First-principles data

Within PBEsol, Hf1 In1 Pt9 Ti1 (space group #139) is found to have a DOS within ~0.4 eV of E$_F$ of 0.403 states/eV per atom. Within r2SCAN, beta-silver gallium oxide (strained +5.4% in shear between [001] and [010]) is found to have a median optical excitation energy of 6.691 eV, an E$_{strain}$ of 2.717 meV per atom and a shear stress σ$_s$ of 1.184 GPa. Within vdW-DF3-opt2, a 2D sheet of Se1 Sn2 Te1 (ε$_{biax}$ = -1% in plane) is found to have an ionisation energy of 4.34 eV. P3Te2S2 (space group C2/m) was studied in PET-MAD-S 1.6 (machine-learned potential), where its VRH shear modulus G equals 9.45 GPa, its polycrystalline Young's modulus (Hill) equals 24.51 GPa, its Poisson's ratio (Hill) equals 0.297, its longitudinal wave speed c$_L$ in a polycrystal equals 2.821 km s⁻¹, its transverse elastic wave velocity in the polycrystal equals 1.517 km s⁻¹ and its elastic-constant Debye temperature T$_D$ equals 175.3 K.